[LDA] Al2IrRu3Ti2 (space group P4/mmm, tetragonal), neutral titanium antisite on the ruthenium site (Ti_Ru) (next to 8 Ti), 32-atom cell, from the pure elements (remark: doubtful: it includes the strain energy of another functional's geometry): defect formation enthalpy ΔHf = 1.6 eV
[r²SCAN] InAl2P3 (space group P3m1), neutral Al vacancy (site 2 of 4), 48-atom cell, from the pure elements: defect formation enthalpy ΔHf = 5.2 eV
[PET-OMAD-S+D3(BJ) (machine-learned potential)] Ga2B5N6As (space group Cm, monoclinic), neutral nitrogen vacancy (V_N) (site 4 of 6), 42-atom cell, from the pure elements: defect formation enthalpy ΔHf = 3.3 eV
[r²SCAN+SOC] Al4Ag2MoNb (space group Pmm2, orthorhombic), neutral molybdenum antisite on the aluminum site (Mo_Al) (site 4 of 4), 32-atom cell, from the pure elements (remark: doubtful: it includes the strain energy of another functional's geometry): defect formation enthalpy ΔHf = 0.4 eV
[AM05] Sn3Ag12Au (space group Amm2, orthorhombic), neutral silver vacancy (V_Ag) (site 4 of 7), 32-atom cell, from the pure elements (remark: doubtful: it includes the strain energy of another functional's geometry): defect formation enthalpy ΔHf = 0.7 eV
[r²SCAN+rVV10+SOC] ZnRhSb (space group F-43m, cubic), neutral antimony vacancy (V_Sb), 24-atom cell, from the pure elements (remark: doubtful: it includes the strain energy of another functional's geometry): defect formation enthalpy ΔHf = 2.9 eV
[HSE06] Zn7Rh (space group Fm-3m, cubic), neutral zinc antisite on the rhodium site (Zn_Rh), 32-atom cell, Zn-rich (remark: doubtful: it includes the strain energy of another functional's geometry): defect formation enthalpy ΔHf = 0.3 eV
[BEEF-vdW] Pt2TiS2Se4 (space group P-3m1, trigonal), neutral platinum antisite on the titanium site (Pt_Ti), 36-atom cell, from the pure elements (remark: doubtful: it relaxed to a cell whose proportions differ from the given one's by over 8%): defect formation enthalpy ΔHf = 3.4 eV
[PBEsol] SnCo2Mn (space group P4/mmm, tetragonal), neutral tin antisite on the manganese site (Sn_Mn), 32-atom cell, from the pure elements: defect formation enthalpy ΔHf = 0.3 eV
[PBEsol+D3(BJ)] RbLiZnSe2 (space group I-4m2), neutral Zn vacancy, 25-atom cell, from the pure elements (remark: doubtful: it includes the strain energy of another functional's geometry): defect formation enthalpy ΔHf = 3.3 eV
[HSE06] SnZrSr2O6 (space group C2/m, monoclinic), neutral zirconium antisite on the strontium site (Zr_Sr), 30-atom cell, from the pure elements (remark: doubtful: it includes the strain energy of another functional's geometry): defect formation enthalpy ΔHf = 2.1 eV
[r²SCAN+SOC] Li2PtAl (space group F-43m), neutral Li-on-Pt antisite, 64-atom cell, from the pure elements (remark: doubtful): defect formation enthalpy ΔHf = 2.6 eV
[SOGGA] CuRh2Zr (space group P4/mmm, tetragonal), neutral zirconium vacancy (V_Zr), 32-atom cell, from the pure elements (remark: doubtful: it includes the strain energy of another functional's geometry): defect formation enthalpy ΔHf = 5.9 eV
[HSE06] Pd3Y4Ge (space group Pmm2, orthorhombic), neutral yttrium vacancy (V_Y) (next to 1 Ge and 6 Pd), 32-atom cell, from the pure elements (remark: doubtful: it includes the strain energy of another functional's geometry): defect formation enthalpy ΔHf = 2.9 eV
[PET-OMat-S (machine-learned potential)] SnGe4Se3Te2 (space group P1, triclinic), neutral selenium antisite on the germanium site (Se_Ge) (site 1 of 4), 30-atom cell, from the pure elements: defect formation enthalpy ΔHf = 1.1 eV
[PBEsol] InGa6AlN8 (space group P3m1), neutral N interstitial, 48-atom cell, from the pure elements: defect formation enthalpy ΔHf = 4.0 eV